Crystal & Space group & measured & Theory & Remark & E$_{form}$ [eV atom⁻¹] \\
\hline
CoNiAl2 & P4/mmm & - & DFT-LDA & - & -0.68 \\
4H-zinc sulfide & - & ZnS (phase not stated): formation enthalpy = -48.5 kcal/mol (298 K) & DFT (PBE) & - & -0.82 \\
Ge$_{2}$Ga$_{2}$S$_{5}$ & P$\bar{3}$m1, trigonal & - & PET-OMAD-S (machine-learned potential) & doubtful: it includes the strain energy of another functional's geometry & -0.44 \\
MgPb3Zn2Te6 & P3m1 & - & DFT (PBEsol) & - & -0.31 \\
Nb5Pt3Si8 & Pm & - & DFT (PBEsol) & - & -0.55 \\
Li$_{2}$GaAlO$_{4}$ & Pc, monoclinic & - & SevenNet-0 (machine-learned potential) & - & -2.42 \\
ordered Sc$_{0.5}$In$_{0.5}$N & C2/m, monoclinic & - & DFT (PBE) & - & -0.75 \\
CuAu-type In$_{0.5}$Ga$_{0.5}$As & - & - & DFT (PBEsol) & - & -0.23 \\
SnGeO2 & P4mm & - & rVV10 & - & -1.32 \\
YSc$_{2}$InN$_{4}$ & Pmm2, orthorhombic & - & DFT (PBEsol) & - & -1.43 \\
B11 ZrAg & P4/nmm, tetragonal & - & r2SCAN meta-GGA & - & -0.13 \\
WCrN & P4/nmm, tetragonal & - & PET-OMat-S (machine-learned potential) & - & -0.18 \\
Zn$_{6}$S$_{3}$SeTe$_{2}$ & P3m1, trigonal & - & DFT-LDA & doubtful: it includes the strain energy of another functional's geometry & -0.65 \\
KLaCd2O4 & P4/mmm & - & PBE+D3 & doubtful: it includes the strain energy of another functional's geometry & -1.66 \\
ordered Hg$_{0.5}$Zn$_{0.5}$Te & P3m1, trigonal & - & DFT (PBE) & - & -0.28 \\
ReSSe & P-6m2 & - & PBE+D3(BJ) & - & -0.23 \\
Ba$_{2}$AlNbO$_{6}$ (barium aluminum niobate) & Fm$\bar{3}$m, cubic & - & DFT (PBEsol) & - & -3.06 \\
BaAl$_{2}$ & Fd$\bar{3}$m, cubic & - & r2SCAN meta-GGA & - & -0.24 \\
Ge$_{2}$SbAsTe$_{5}$ & P3m1, trigonal & - & PET-MAD-S 1.6 (machine-learned potential) & doubtful: it includes the strain energy of another functional's geometry & -0.04 \\
PdPtNi6 & P4/mmm & - & optB88-vdW & - & -0.02 \\
TaSiC$_{2}$ & Pm, monoclinic & - & DFT-LDA & - & 0.06 \\
ErCrSi3 & P63/mmc & - & DFT (PBE) & - & -0.43 \\
LaCo3B4O12 & R32 & - & revTPSS & doubtful: it includes the strain energy of another functional's geometry & -1.95 \\
CdMnO$_{3}$ & I4/mcm, tetragonal & - & DFT (PBE) & doubtful: it includes the strain energy of another functional's geometry & -1.37 \\